Simulation summary

S at a Ru site of the [-111] Σ7 (321) symmetric tilt grain boundary in RuAl with the CsCl structure, 1 solute atom per 1.00 nm² by PBEsol (remark: not checked against measurements) => segregation energy at the most stable site, relative to a substitutional site in bulk RuAl (negative = favorable segregation) -1.45 eV
Si substituting for Al at the coincidence interface of RuAl(110) with Ti-terminated TiN(111), one solute atom per 1.64 nm², matched at 13:21 surface cells, rotated by 11.3°, TiN strained by 1.7% and -1.2% by PBEsol (remark: not checked against measurements; an idealized interface, with no sites tried inside the TiN) => segregation energy at the most stable site, relative to a substitutional site in bulk RuAl (negative = favorable segregation) -0.25 eV
S substituting for Al at the coincidence interface of RuAl(110) with Ta-terminated WC-type TaN(0001), substitutional at the Al site under greatest compression, 1.51 nm² per solute, 6:10 supercell matching, rotation 24.7°, in-plane strain in TaN of 1.6% and -0.5% by r2SCAN (remark: not checked against measurements; an idealized interface, with no sites tried inside the TaN) => ΔE_seg from a substitutional site in bulk RuAl (negative = attractive) 0.36 eV
Cu substituting for Ru at the metastable form of the coincidence interface of RuAl(110) with O-terminated α-quartz SiO2(0001), solute on an Ru site 0.6 Å from the interface, one per 1.26 nm², 10:6 cell match, 0° rotation, SiO2 strain 1.1% and -1% by r2SCAN (remark: not checked against measurements; an idealized interface, with no sites tried inside the SiO2; the partner has distorted; the clean interface may be only metastable; the host has moments that may be an artifact; the interface was relaxed in a higher electronic state) => ΔE_seg from a substitutional site in bulk RuAl (negative = attractive) -0.78 eV